compound  space group  case  method  remark  surface energy [J/m²]
trigonal LiLa₂S₃ (0001)  P3̄m1  -  r2SCAN meta-GGA  -  0.30
Li3Ti3Ta5Ir8Si8  Pmm2  (010) surface  r2SCAN meta-GGA  -  2.79
rhombohedral ThPt₁₂ (101̄1)  R3̄m  -  r2SCAN meta-GGA  -  1.64
orthorhombic MnFe (010)  Pmma  -  r2SCAN meta-GGA  -  1.89
Sc4ZrN4  I4/m  (001) surface  r2SCAN meta-GGA  -  1.38
trigonal CsTh₂Te₃ (011̄2)  P3̄m1  -  GGA-PBEsol  -  0.40
CrB-type ThRh (010)  -  -  r2SCAN meta-GGA  -  1.11
cubic FeCoSb (211)  F4̄3m  -  r2SCAN meta-GGA  -  1.53
cubic NdNi₄In (311)  F4̄3m  spin polarisation off  r2SCAN meta-GGA  -  1.54
AlIr2O6  P42/mnm  (210) surface  r2SCAN meta-GGA  -  2.09
zinc-blende RuC (211)  -  -  r2SCAN meta-GGA  may be polar  2.57
hexagonal Zr₂W₃Re (112̄0)  P6₃/mmc  -  r2SCAN meta-GGA  -  3.15
orthorhombic LaOs₂B₂ (131)  Fddd  -  r2SCAN meta-GGA  -  2.03
Zn2InAsSe2  Imm2  (132) surface  r2SCAN+rVV10  -  0.60
tetragonal Ag₅Bi₄Se₄S₅ (112)  I4/mmm  -  r2SCAN+rVV10  -  0.46
monoclinic Cu₂HfI₆ (102̄)  P2₁/c  -  r2SCAN+rVV10  -  0.23
orthorhombic KB₃CN₂ (100)  Amm2  -  r2SCAN meta-GGA  -  0.49
tetragonal NiPd₂Pt₂ (001)  P4/mmm  -  r2SCAN meta-GGA  -  1.75
monoclinic Ba₂PdGe (101)  P2₁/m  -  GGA-PBEsol  -  0.54
WC-type HfS (101̄1)  -  -  r2SCAN+rVV10  -  2.03
rhombohedral Tl₃Nb₂Se₄ (0001)  R3̄m  -  r2SCAN+rVV10  -  0.31
CsSrRu2Rh2As4  P-4m2  (001) surface, another cut  r2SCAN meta-GGA  -  0.58
BaLa24As23  I4/mmm  (114) surface  r2SCAN+rVV10  perhaps lowered by a distortion  0.87
tetragonal V₃WRe₅Al (103)  I4/mmm  -  DFT-LDA  -  3.75